HSE06 on r2SCAN geometries (VASP) run on Ge (space group Fd-3m), substitutional V on the Ge site at the (111) intrinsic stacking fault, defect charge +1, its bulk site taken as zero (remark: not checked against measurements; the charge may not stay on the guest) finished: relative energy of the site with local hexagonal stacking at a distance of 0.4 Å from the middle of the fault = -0.048 eV, relative energy of the site with local hexagonal stacking at a distance of 2.9 Å from the middle of the fault = -0.025 eV, site energy at 3.7 Å from the fault center (cubic stacking) = -0.039 eV
PBEsol on rescaled r2SCAN geometries (VASP) run on GaAs (space group F-43m), As vacancy at the extrinsic stacking fault on (111), charge +1, relative to its site in the bulk on the polar fault's lower-energy side (remark: not checked against measurements; uncertain by about 0.005 eV from the potential step across the fault) finished: relative energy of the site with local cubic stacking 1.2 Å from the fault midplane on the cation-face side = -0.034 eV, relative defect energy ΔE at a hexagonal (h) site 2.0 Å from the fault mid-plane towards the anion-polar face = -0.049 eV
PBEsol on rescaled r2SCAN geometries (VASP) run on SiC (space group F-43m), P on Si's site at the intrinsic stacking fault on (111), charge +1, relative to its site in the bulk on the polar fault's lower-energy side (remark: not checked against measurements; uncertain by about 0.01 eV from the potential step across the fault) finished: segregation energy in a hexagonally stacked layer 0.3 Å from the fault centre towards the cation face = 0.161 eV, relative defect energy ΔE at a hexagonal (h) site 2.2 Å from the fault mid-plane towards the anion-polar face = 0.261 eV, relative energy of the site with local cubic stacking 2.8 Å from the fault midplane on the cation-face side = 0.024 eV
r2SCAN (VASP) run on GaP (space group F-43m), interstitial Li atom at an intrinsic stacking fault (ISF) on (111), q = +1, with respect to the lowest-energy bulk site on the polar fault's low-energy side (remark: not checked against measurements; uncertain by about 0.005 eV from the potential step across the fault) finished: relative energy of the site coordinated by 4 Ga and 6 P atoms, 10.7 Å from the fault centre towards the cation-terminated face = 0.235 eV
RPBE on rescaled r2SCAN geometries (VASP) run on Al (space group Fm-3m), Ge on Al's site at the coherent twin boundary on (111), relative to its site in the bulk (remark: not checked against measurements) finished: relative energy of the site with local hexagonal stacking at a distance of 0.0 Å from the middle of the fault = -0.052 eV, site energy at 2.3 Å from the fault center (cubic stacking) = -0.012 eV
PBEsol on rescaled r2SCAN geometries (VASP) run on Si (space group Fd-3m), B_Si at the (111) intrinsic stacking fault, defect charge -1, its bulk site taken as zero (remark: not checked against measurements; may be wrong, to judge by measurements) finished: relative energy of the site with local hexagonal stacking at a distance of 0.4 Å from the middle of the fault = 0.051 eV, relative energy of the site with local hexagonal stacking at a distance of 2.8 Å from the middle of the fault = 0.047 eV, site energy at 5.9 Å from the fault center (cubic stacking) = 0.002 eV
r2SCAN (VASP) run on Ru (space group Fm-3m), interstitial O atom at an intrinsic stacking fault (ISF) on (111), relative to the most stable bulk site (remark: not checked against measurements) finished: site energy at 1.8 Å from the fault center with 4 Ru neighbors = 0.944 eV, site energy at 2.4 Å from the fault center with 6 Ru neighbors = 0.886 eV, site energy at 2.7 Å from the fault center with 4 Ru neighbors = 0.438 eV, site energy at 4.8 Å from the fault center with 4 Ru neighbors = 0.171 eV, site energy at 10.4 Å from the fault center with 4 Ru neighbors = 0.215 eV
r2SCAN (VASP) run on InAs (space group F-43m), interstitial H atom at an intrinsic stacking fault (ISF) on (111), q = +1, with respect to the lowest-energy bulk site on the polar fault's low-energy side (remark: not checked against measurements; uncertain by about 0.005 eV from the potential step across the fault) finished: site energy at 5.5 Å from the fault center toward the cation face, next to 1 As = -0.022 eV, site energy at 13.1 Å from the fault center toward the cation face, next to 1 As = 0.304 eV, site energy at 14.1 Å from the fault center toward the cation face, next to 1 As = 0.004 eV